DFT results

Formula & Space group & Functional & Result \\
\hline
Au1 Br6 Cu1 Rb1 & P1, no. 1 & r²SCAN+U+rVV10 & mean Bader charge (Rb) 0.87 e; mean Bader charge (Cu) 0.75 e; mean Bader charge (Au) 0.54 e; mean Bader charge (Br) -0.36 e \\
Mg2 Nb1 Rh2 & Cmmm, no. 65 & r2SCAN meta-GGA & mean Bader charge (Mg) 1.25 e; mean Bader charge (Nb) 1.25 e; mean Bader charge (Rh) -1.87 e \\
Co1 O6 Pu1 Sr1 & P-31c, no. 163 & r²SCAN+U & mean Bader charge (Sr) 1.70 e; mean Bader charge (Co) 1.51 e; mean Bader charge (Pu) 2.73 e; mean Bader charge (O) -0.99 e \\
Ni9 Si2 Sn1 & P4/mmm, no. 123 & r2SCAN meta-GGA & mean Bader charge (Ni) -0.16 e; mean Bader charge (Sn) 0.60 e; mean Bader charge (Si) 0.44 e \\